Calculated properties

Crystal, Theory, Remark, Log10 of the forward rate constant in s⁻¹ (200 °C), Log10 of the forward rate constant in s⁻¹ (300 °C), Log10 of the forward rate constant in s⁻¹ (400 °C), "Log10 of the backward rate constant in s⁻¹ (300 °C, per site at unit coverages)"
splitting of Rh(C2H5)F5* into co-products RhF5* and C2H5* on the (111) face of rhodium, harmonic transition-state theory on optB88-vdW//rev-vdW-DF2, the same calculation in rev-vdW-DF2 missed its lab check on barriers; a much lower path may exist, -1.5, 0.9, 2.6, -2.3